First-principles data

Within r2SCAN, GaN (P63mc) (wurtzite structure, under a constant hydrostatic pressure of 8 GPa, in shear on (0001) along [1-100], other stresses relaxed, stress and strain counted from the hydrostatic state) is found to have a distance between the Ga-N neighbours that the load stretches most (at 17.5% shear strain) of 1.955 Å, a distance between the Ga-N neighbours that the load stretches most (at 21% shear strain) of 1.967 Å, a distance between the Ga-N neighbours that the load stretches most (at 24.5% shear strain) of 1.983 Å, a distance between the Ga-N neighbours that the load stretches most (at 28% shear strain) of 2.003 Å, a distance between the Ga-N neighbours that the load stretches most (at 31.5% shear strain) of 2.034 Å and a distance between the Ga-N neighbours that the load stretches most (at 35% shear strain) of 2.088 Å.